First-principles data

Task: estimate the LAK on r2SCAN geometries result for an O atom (bonded to 1 Ga and 2 Zn; 2.82 Å from the defect) at an O vacancy holding two H (charge 0; as two H on metals; the missing O was bonded to 1 In, 1 Ga and 1 Zn; nearest metals Zn at 2.1 Å, In at 2.1 Å, Zn at 2.7 Å, Ga at 3.0 Å and Ga at 3.1 Å) in melt-quenched amorphous InGaZnO4 (quench rate 3 K/ps) (remark: such values missed their lab check; a learned potential made the glass).
Answer: ¹⁷O quadrupolar coupling constant C_Q 4.51 MHz